Calculated properties

surface reaction HCOOH(ads) → COOH(ads) + H(ads) on Rh(211) precovered with 1.7 ethylcyclopentadienyl groups per nm², surface cell area 1.78 nm²
functional: r²SCAN+rVV10//rev-vdW-DF2
remark: the same calculation in rev-vdW-DF2 missed its lab check on clean surfaces' barriers; the slab's lower magnetic state isn't used
activation energy from the adsorbed reactant: 0.09 eV
reverse barrier height, Eb,rev, from products at infinite separation on the surface: 0.86 eV

Cr at the coincidence interface of Mo(110) with β-Si3N4(0001), substituting on the most open Mo site, one solute atom per 1.05 nm², matched at 15:2 surface cells, rotated by 19.5°, Si3N4 strained by 3.6% and 1.5%
functional: r²SCAN
remark: not checked against measurements; an idealized interface, with no sites tried inside the Si3N4
E_seg vs. substitutional solute in bulk Mo (E_seg < 0: segregation favored): -0.25 eV

dissociation of adsorbed Si3H8 into adsorbed SiH3SiHSiH3 and adsorbed H on the Si-terminated (011) surface of MnP-type RhSi (b < a < c setting) precovered with 8.8 Cl per nm², surface cell area 1.58 nm²
functional: RPBE//rev-vdW-DF2
remark: not checked against measurements; an adsorbed state may be short-lived
reaction energy with each species adsorbed separately: -0.79 eV

the reaction SiO* → O* + Si* on Si-terminated Mo3Si(110) precovered with 11.8 O per nm², 1.35 nm² cell
functional: harmonic transition-state theory on optB88-vdW//rev-vdW-DF2
remark: the same calculation in rev-vdW-DF2 missed its lab check on clean surfaces' barriers; the layer has a lower arrangement that the search missed; the barrier may be too high, as the path starts above the reactants' lowest state; the saddle has no imaginary mode on a rigid slab; the surface itself rearranges; the layer rearranges into a higher form than its reference, and a lower one may exist; any barrier to entering the layer is left out
common logarithm of the reaction probability per surface collision from the gas phase at 300 °C, layer blocking not included: 0.0

α-cristobalite SiO2(101) with mixed OSiMe3/OH termination (2.4 and 2.4 nm⁻², respectively), etch step (*O)Si(CH3)3 + HF(g) + HF(g) → (*O)SiF(CH3)2 + CH4(g) + HF(g) (HF replacing CH3, with a second HF as the proton's relay), 1.63 nm² surface cell
functional: transition-state theory on rev-vdW-DF2//r²SCAN+rVV10
remark: r2SCAN+rVV10 missed its lab check on barriers; a higher saddle may lie on the way
log10 k_ads→TS (s⁻¹) at 25 °C, adsorbed state as reactant: -17.6
log10 k_ads→TS (s⁻¹) at 250 °C, adsorbed state as reactant: -4.6
log10 k_ads→TS (s⁻¹) at 600 °C, adsorbed state as reactant: 2.3

heavily doped AlP (F-43m) with 3.12% substitution of P by Te ([Te] = 7.6×10²⁰ cm⁻³), non-SOC calculation, ordered array of neutral impurities, host at its undoped r2SCAN lattice constants
functional: TASK on r²SCAN geometries
remark: not checked against measurements
electron–dopant coupling strength (RMS matrix element × cell volume, Δk = 1.15 Å⁻¹, 0.00 eV from the CB edge): 120 eV Å³

splitting of Si(OH)3–CH3 (a cluster mimicking low-k organosilica) at the Si–C bond by F⁻ in water, associative pathway, 6 additional explicit waters, etchant concentration 1 mol/L
functional: PBE0-D3(BJ)/SMD//B3LYP-D4
remark: this method missed its lab check; the change with temperature is unreliable
log₁₀(k_TST/s⁻¹) per bond (80 °C, [etchant] = 1 M): -10.7

bilayer of GaSe-type Ga2SSe (S-Ga-Ga-Se from the bottom) in AbbA BccB stacking, sites labeled bottom to top, uppercase for anions and lowercase for cations
functional: rev-vdW-DF2
remark: not checked against measurements
VBM relative to the vacuum level above: -5.646 eV
conduction band minimum relative to the top vacuum level: -4.060 eV

SnO2(110) (rutile, fluorinated, F coverage 9.3 nm⁻²), reaction Sn* + 4 F* + Hdmae(g) → Sn vacancy + SnF3(dmae)(g) + HF(g) (dmae = 2-dimethylaminoethoxide) at a top Sn atom (originally bonded to 5 O and 1 F), 1.29 nm² surface cell
functional: ωB97M-V//r²SCAN+rVV10
remark: r2SCAN+rVV10 missed its lab check on which materials etch; sensitive to the slab's thickness
ΔE_overall per atom removed: 5.14 eV

H-Ge(110) surface with each top Ge atom singly terminated, etch step (*Ge)(*GeH)2GeH + HCl(g) → (*GeH)2GeHCl + *GeH (HCl breaking the Ge-Ge back bond), 1.36 nm² surface cell
functional: transition-state theory on HSE06-D3(BJ)//r²SCAN+rVV10 with a ωB97M-V cluster correction
remark: r2SCAN+rVV10 missed its lab check on barriers
log₁₀[r(1 Torr, 25 °C)/s⁻¹] for reaction from the gas phase (r per free site): -32.5
log₁₀[r(1 Torr, 250 °C)/s⁻¹] for reaction from the gas phase (r per free site): -17.1
log₁₀[r(1 Torr, 600 °C)/s⁻¹] for reaction from the gas phase (r per free site): -8.7
log10 of the elementary-step rate constant in s⁻¹ from the adsorbed state at T = 25 °C: -25.6

Ir-Al compound IrAl (space group #221), vacancy-mediated migration of Cd, occupying the Ir lattice site, associated with a missing Ir atom
functional: PBEsol on r²SCAN geometries
remark: not checked against measurements
solute–vacancy binding energy (positive = attractive): 0.10 eV

InAlP2 (space group P-4m2), Si on Al's site
functional: r²SCAN with HSE06 band edges
remark: a further charge may be stable; this method missed its lab check
upper limit of the stable charge-state range: 1 e
lowest thermodynamically stable charge state: 0.00 e

tetragonal (P42/nmc) HfO2 with Sc on 12.5% of the cation sites and compensating vacancies on 3.12% of the O sites, clamped to the polar phase's (001) plane at -2% biaxial strain, in its own lowest orientation, one quasi-random Hf28Sc4O62 cell
functional: HSE06 on r²SCAN+rVV10 geometries
remark: the same calculation in r2SCAN+rVV10 missed its lab check
energy relative to the polar o-phase (Pca2_1) film: -6.9 meV per formula unit

a-GaZnO (Ga:Zn = 1:5), O atom (neighbours Ga at 1.97 Å (which has 4 O), Zn at 1.98 Å (3 O), Zn at 1.99 Å (4 O), Zn at 2.09 Å (3 O); 2.62 Å from the defect) at an O vacancy holding one H (charge +1; as H on metal; the missing O was bonded to 1 Ga and 3 Zn; nearest metals Ga at 1.8 Å, Zn at 2.0 Å, Zn at 2.5 Å, Zn at 2.7 Å and Ga at 3.2 Å)
functional: r²SCAN ΔSCF
remark: not checked against measurements; a learned potential made the glass; without the cell's charged background, about 0.2 eV higher per unit of positive charge
core-electron binding energy shift ΔCEBE of O 1s from the O mean in the defect-free film: 0.84 eV

reaction Ir(EtCp)(chd)* → Ir(cyclo[C(CHCH3)CHCHCHCH])(chd)* + H* on Ir(211) precovered with 7.7 O per nm², 1.82 nm² cell, chd: 1,3-cyclohexadiene
functional: rev-vdW-DF2
remark: this method missed its lab check on clean surfaces' barriers; an adsorbate's ring lies on the surface, and has nearly left its metal; DFT didn't follow the whole path
activation energy from the adsorbed reactant: 0.81 eV

silicon (100) surface in the 2×1 reconstruction with one fluorine atom bonded to each dimer atom, surface Si atom (bonded to F and 3 Si, and to N of the adsorbate; 1.1 Å below the adsorbate-free surface's top heavy atom) beside intact adsorbed Sn(NMe2)4, surface concentration Γ = 0.85 nm⁻²
functional: HSE06 ΔSCF on r²SCAN+rVV10 geometries
remark: its lab check passed, but had no case like this; at best metastable, as a reacted form is lower
Si 2p3/2 BE (vs. E_vac of the adsorbate-free surface, one-point calibration to experiment): 107.11 eV
Si 2p3/2 chemical shift referenced to the substrate's own Si 2p3/2 line: 1.39 eV